Calculated properties

With r2SCAN+SOC, we obtain for triclinic C<sub>3</sub>H<sub>14</sub>AgClN<sub>6</sub>OS<sub>3</sub> (#2) a valence-band spin splitting of 0.00 meV, a linear-in-k valence-band spin-splitting parameter of 0.00 eV Å, a spin-orbit-induced spin splitting in the conduction band of 0.00 meV and a spin-splitting parameter α of the conduction band of 0.00 eV Å.
Calculations on triclinic GeHTe (#2) with r2SCAN+SOC yield a valence-band spin splitting of 0.00 meV, a linear-in-k valence-band spin-splitting parameter of 0.00 eV Å, a spin-orbit-induced spin splitting in the conduction band of 0.00 meV and a spin-splitting parameter α of the conduction band of 0.00 eV Å.
Calculations on monoclinic cadmium orthotellurate with r2SCAN+SOC yield a valence-band spin splitting of 0.00 meV, a linear-in-k valence-band spin-splitting parameter of 0.00 eV Å, a spin-orbit-induced spin splitting in the conduction band of 0.00 meV and a spin-splitting parameter α of the conduction band of 0.00 eV Å.
Calculations on Ba3(BO3)(PO4) (P63mc) with r2SCAN+SOC yield a valence-band spin splitting of 0.00 meV and a spin-orbit-induced spin splitting in the conduction band of 0.00 meV.
With r2SCAN+SOC, we obtain for monoclinic C<sub>4</sub>H<sub>8</sub>BNaO<sub>4</sub> (#15) a valence-band spin splitting of 0.00 meV, a linear-in-k valence-band spin-splitting parameter of 0.00 eV Å, a spin-orbit-induced spin splitting in the conduction band of 0.00 meV and a spin-splitting parameter α of the conduction band of 0.00 eV Å.
Calculations on NaGe3P3 (Pmc21) with r2SCAN+SOC yield a valence-band spin splitting of 0.00 meV and a spin-orbit-induced spin splitting in the conduction band of 0.00 meV.
Calculations on MoTe2O7 (P21/c) with r2SCAN+SOC yield a valence-band spin splitting of 0.00 meV, a linear-in-k valence-band spin-splitting parameter of 0.00 eV Å, a spin-orbit-induced spin splitting in the conduction band of 0.00 meV and a spin-splitting parameter α of the conduction band of 0.00 eV Å.
Calculations on orthorhombic Sr<sub>2</sub>GaAsTe<sub>5</sub> (#36) with r2SCAN+SOC yield a valence-band spin splitting of 120 meV, a spin-orbit-induced spin splitting in the conduction band of 21 meV and a spin-splitting parameter α of the conduction band of 0.77 eV Å.
With r2SCAN+SOC, we obtain for triclinic C<sub>16</sub>H<sub>16</sub>N<sub>4</sub>OS (#2) a valence-band spin splitting of 0.00 meV, a linear-in-k valence-band spin-splitting parameter of 0.00 eV Å, a spin-orbit-induced spin splitting in the conduction band of 0.00 meV and a spin-splitting parameter α of the conduction band of 0.00 eV Å.
Calculations on monoclinic Ca<sub>2</sub>AlGeAs (#11) with r2SCAN+SOC yield a valence-band spin splitting of 0.00 meV, a linear-in-k valence-band spin-splitting parameter of 0.00 eV Å, a spin-orbit-induced spin splitting in the conduction band of 0.00 meV and a spin-splitting parameter α of the conduction band of 0.00 eV Å.
Calculations on Sr2ZrGeS5 (Cmc21) with r2SCAN+SOC yield a valence-band spin splitting of 0.00 meV and a spin-orbit-induced spin splitting in the conduction band of 0.00 meV.
With r2SCAN+SOC, we obtain for Na3PdH5 (P4/mbm) a valence-band spin splitting of 0.00 meV, a linear-in-k valence-band spin-splitting parameter of 0.00 eV Å, a spin-orbit-induced spin splitting in the conduction band of 0.00 meV and a spin-splitting parameter α of the conduction band of 0.00 eV Å.
Calculations on tetragonal SrBeAsF (#129) with r2SCAN+SOC yield a valence-band spin splitting of 0.00 meV, a linear-in-k valence-band spin-splitting parameter of 0.00 eV Å, a spin-orbit-induced spin splitting in the conduction band of 0.00 meV and a spin-splitting parameter α of the conduction band of 0.00 eV Å.
Calculations on C17H17BrO4 (P-1) with r2SCAN+SOC yield a valence-band spin splitting of 0.00 meV, a linear-in-k valence-band spin-splitting parameter of 0.00 eV Å, a spin-orbit-induced spin splitting in the conduction band of 0.00 meV and a spin-splitting parameter α of the conduction band of 0.00 eV Å.
With r2SCAN+SOC, we obtain for rhombohedral Li<sub>2</sub>AgScF<sub>6</sub> (#146) a valence-band spin splitting of 40 meV and a spin-orbit-induced spin splitting in the conduction band of 0.00 meV.
With r2SCAN+SOC, we obtain for rhombohedral BaCa<sub>6</sub>O(PO<sub>4</sub>)<sub>4</sub> (#166) a valence-band spin splitting of 0.00 meV, a linear-in-k valence-band spin-splitting parameter of 0.00 eV Å, a spin-orbit-induced spin splitting in the conduction band of 0.00 meV and a spin-splitting parameter α of the conduction band of 0.00 eV Å.
With r2SCAN+SOC, we obtain for orthorhombic Na<sub>3</sub>Ba<sub>2</sub>SrAs<sub>2</sub>P (#38) a valence-band spin splitting of 0.00 meV, a linear-in-k valence-band spin-splitting parameter of 0.09 eV Å and a spin-orbit-induced spin splitting in the conduction band of 0.00 meV.
With r2SCAN+SOC, we obtain for tetragonal Ca<sub>2</sub>CoH<sub>5</sub> (#107) a valence-band spin splitting of 2 meV, a linear-in-k valence-band spin-splitting parameter of 0.09 eV Å and a spin-orbit-induced spin splitting in the conduction band of 1 meV.
Calculations on monoclinic IrSn<sub>3</sub>S (#15) with r2SCAN+SOC yield a valence-band spin splitting of 0.00 meV, a linear-in-k valence-band spin-splitting parameter of 0.00 eV Å, a spin-orbit-induced spin splitting in the conduction band of 0.00 meV and a spin-splitting parameter α of the conduction band of 0.00 eV Å.
Calculations on monoclinic SrAgBiTe<sub>3</sub> (#11) with r2SCAN+SOC yield a valence-band spin splitting of 0.00 meV, a linear-in-k valence-band spin-splitting parameter of 0.00 eV Å, a spin-orbit-induced spin splitting in the conduction band of 0.00 meV and a spin-splitting parameter α of the conduction band of 0.00 eV Å.
With r2SCAN+SOC, we obtain for monoclinic Rb<sub>2</sub>ZnPd<sub>2</sub>O<sub>6</sub> (#12) a valence-band spin splitting of 0.00 meV, a linear-in-k valence-band spin-splitting parameter of 0.00 eV Å, a spin-orbit-induced spin splitting in the conduction band of 0.00 meV and a spin-splitting parameter α of the conduction band of 0.00 eV Å.
Calculations on cubic Ca<sub>2</sub>AuP (#225) with r2SCAN+SOC yield a valence-band spin splitting of 0.00 meV, a linear-in-k valence-band spin-splitting parameter of 0.00 eV Å, a spin-orbit-induced spin splitting in the conduction band of 0.00 meV and a spin-splitting parameter α of the conduction band of 0.00 eV Å.
Calculations on cubic ZrRuTe (#216) with r2SCAN+SOC yield a valence-band spin splitting of 0.00 meV, a linear-in-k valence-band spin-splitting parameter of 0.08 eV Å and a spin-orbit-induced spin splitting in the conduction band of 0.00 meV.
With r2SCAN+SOC, we obtain for triclinic C<sub>15</sub>H<sub>13</sub>Cl<sub>2</sub>NO<sub>2</sub> (#2) a valence-band spin splitting of 0.00 meV, a linear-in-k valence-band spin-splitting parameter of 0.00 eV Å, a spin-orbit-induced spin splitting in the conduction band of 0.00 meV and a spin-splitting parameter α of the conduction band of 0.00 eV Å.